formula & symmetry & system & functional & remark & smallest-magnitude principal value of the ⁹¹Zr hyperfine tensor [MHz] & ⁹¹Zr principal hyperfine coupling constant of intermediate magnitude [MHz] & ⁹¹Zr principal hyperfine coupling constant of largest magnitude [MHz] \\
\hline
monoclinic ZrO2 & P21/c & C–vacancy defect pair (C_O–V_O), charge +1, spin 1/2, on the O site with 4 Zr at a mean 2.21 Å and the O site with 3 Zr at a mean 2.09 Å, about C1 symmetry, nucleus: Zr with 6 O at 2.07 to 2.24 Å and 1 C at 2.38 Å, 2.38 Å from the atom with the most spin & HSE06 & this charge is never the stable one; the isotropic part is numerically unsure by about 3 MHz; the isotropic part lacks core polarization & -40.7 & -42.3 & -79.6 \\
HfZrO4 & Pc & O-site vacancy, polar orthorhombic phase, Hf and Zr in alternate (001) planes, charge -1, spin 1/2, on the O site with 2 Hf and 2 Zr at a mean 2.19 Å, about C1 symmetry, nucleus: Zr with 6 O at 2.10 to 2.26 Å, 3.33 Å from the atom with the most spin & HSE06 & hardly checked against measurements for such a metal; much of the isotropic part may be the PAW potential's error; the isotropic part is numerically unsure by about 3 MHz; the orbital term is left out, and may be large; the isotropic part lacks core polarization & 14.3 & 28.3 & 40.0 \\